Calculated properties

RePtS₂Se₂ (space group Pm) by rev-vdW-DF2 → volume 19 Å³ per atom
SrCu2O2 (space group I41/amd) by DFT-r2SCAN → volume 15 Å³ per atom
Ti₃Ir₂NiIn₂Si (space group Amm2), Pm-type order, 55% pairs of dissimilar atoms by DFT-r2SCAN → volume 16 Å³ per atom
FeCoPt (space group Pnma) by DFT-r2SCAN → volume 13 Å³ per atom